DFT results

Within PBEsol, HfO2: monoclinic HfO2 with 1 C, 1 F and 3 H added, and 1 O removed, structure 3e5084 is found to have an energy from the start of -2.33 eV. Si: silicon with 1 As added and 3 Si removed, in charge state −2, structure b84e03 was studied in r2SCAN, where its energy from the start equals -0.68 eV. Within PBEsol, SiO2: α-quartz with 1 N added and 2 O removed, in charge state +1, structure a248b9 is found to have an energy from the start of 0.68 eV. GaN: GaN with 1 C, 1 Si and 2 H added, and 1 Ga removed, in charge state +2, structure 700ba7 was studied in PBEsol, where its energy from the start equals 0.02 eV. Within PBEsol, Ge: germanium with 2 C and 1 P added, and 4 Ge removed, in charge state +1, structure bd302f is found to have an energy from the start of -0.31 eV. GaAs: GaAs with 1 Te added and 3 As removed, in charge state −1, structure e47484 was studied in PBEsol, where its energy from the start equals -1.11 eV. C: diamond with 1 S, 2 Si and 1 H added, and 3 C removed, in charge state −1, structure 7b1e15 was studied in r2SCAN, where its energy from the start equals -8.17 eV. SiC: 4H-SiC with 1 C, 1 O and 1 P added, in charge state −1, structure 3aade4 was studied in PBEsol, where its energy from the start equals 0.21 eV. Al2O3: α-Al2O3 with 2 C, 1 O and 1 Si added, and 3 Al removed, in charge state +1, structure 4a201a was studied in PBEsol, where its energy from the start equals -0.15 eV. Ru: the Ru(0001) surface with 4 Cl added, structure 9f0b18 was studied in PBEsol, where its energy from the start equals 0.00 eV. MoS2: monolayer MoS2 with 1 Cl and 1 H added, and 1 S removed, structure 8ea67e was studied in r2SCAN, where its energy from the start equals -1.74 eV. Within PBEsol, BN: monolayer hexagonal BN with 2 O added, and 1 B and 2 N removed, structure c2a6f7 is found to have an energy from the start of -2.38 eV. Within PBEsol, InSe: monolayer InSe with 1 Au and 2 O added, and 1 Se removed, structure add191 is found to have an energy from the start of -1.90 eV. In2O3: In2O3 with 1 Ga, 1 Sn and 1 H added, and 2 In and 1 O removed, in charge state +2, structure fcc775 was studied in PBEsol, where its energy from the start equals -0.33 eV.